We ran hybrid DFT (HSE06) on a (11-20)-oriented rhombohedral GaZnRu2Sc4 surface (R-3m) (t_film = 4.6 Å) and found that its calculated band gap is 0.00 eV.
When a (010)-oriented monoclinic HgCd4SeTe4 surface (Cm) (t_film = 4.5 Å) is calculated with HISS, the calculated band gap is 2.80 eV.
We ran hybrid DFT (HSE06) on the (101) surface of SrMnSb2 (P4/nmm) (4.1 Å film) (remark: not the ground state) and found that its calculated band gap is 0.00 eV.
When the (11-20) surface of SrAs (P-6m2) (12.0 Å film) is calculated with optB88-vdW, the calculated band gap is 0.00 eV.
When a (11-20)-oriented rhombohedral YLi2O6I surface (R-3) (t_film = 10.3 Å) is calculated with HISS, the calculated band gap is 3.92 eV.
We ran hybrid DFT (HSE06) on the (110) surface of ScIrGa2 (Cmcm) (11.5 Å film) and found that its calculated band gap is 0.00 eV.
We ran evGW0@r2SCAN on monoclinic GaAl3Mg2O8 (Cm) and found that its calculated band gap is 7.12 eV.
When a (101)-oriented tetragonal Zn3AgRh2 surface (P4/mmm) (t_film = 11.5 Å) is calculated with r2SCAN+SOC, the calculated band gap is 0.00 eV.
When Mg2Hf2Pt4Sb3As (C2) is calculated with DFT (r2SCAN), the calculated band gap is 0.00 eV.
We ran hybrid DFT (HSE06) on a (100) film of ZrPd2Cu (about 8 Å thick ({110} on the underlying tetragonal axes)) and found that its calculated band gap is 0.00 eV.
When a two-dimensional crystal of rhombohedral scandium sesquiselenide (R-3m) (3L) is calculated with sX-LDA, the calculated band gap is 1.96 eV. Experimentally, bulk Sc2Se3 (Fddd) has a band gap of 2.13 eV.
When a (11-20)-oriented rhombohedral VLiSe2 surface (R3m) (t_film = 13.4 Å) is calculated with hybrid DFT (HSE06), the calculated band gap is 0.99 eV.
We ran DFT (PBEsol) on tetragonal Os2PuSi2 (I4/mmm) and found that its calculated band gap is 0.00 eV.
When a two-dimensional crystal of tetragonal Hf3Te2 (I4/mmm) (1 ML) is calculated with rVV10, the calculated band gap is 0.00 eV.
We ran HISS on a (100)-oriented tetragonal Ga4GeSb2Te surface (I-42m) (t_film = 6.0 Å) and found that its calculated band gap is 0.81 eV.
We ran r2SCAN+SOC on cubic BiAgMg (F-43m) and found that its calculated band gap is 0.00 eV.
When the (100) surface of SrAu2Al2 (P4/nmm) (4.4 Å film) is calculated with DFT (r2SCAN), the calculated band gap is 0.00 eV.
When trigonal erbium oxyselenide (P-3m1) is calculated with hybrid DFT (HSE06) (remark: doubtful: the run may have ended in a false, metastable or unconverged electronic or spin state), the calculated band gap is 0.00 eV.
We ran r2SCAN+D3(BJ) on a (001)-oriented orthorhombic Bi2SnBa2 surface (Immm) (t_film = 10.2 Å) and found that its calculated band gap is 0.00 eV.
When a (100)-oriented tetragonal Cd3BeS4 surface (I-42m) (t_film = 14.0 Å) is calculated with HSEsol, the calculated band gap is 1.60 eV.
When a (110)-oriented tetragonal AgRuScY surface (P4mm) (t_film = 4.7 Å) is calculated with HSE12s+SOC, the calculated band gap is 0.00 eV.
When a (11-20)-oriented rhombohedral CaSrNF surface (R3m) (t_film = 9.0 Å) is calculated with hybrid DFT (HSE06), the calculated band gap is 1.36 eV.
When monoclinic ScSb3Se4Te2 (Pm) is calculated with HSE06+D3, the calculated band gap is 1.03 eV.
We ran HSE12s on a (100)-oriented alpha-molybdenum monoboride surface (t_film = 6.2 Å) and found that its calculated band gap is 0.00 eV. As measured, bulk MoB (α, I41/amd) has a band gap of 0 eV (metallic, no gap).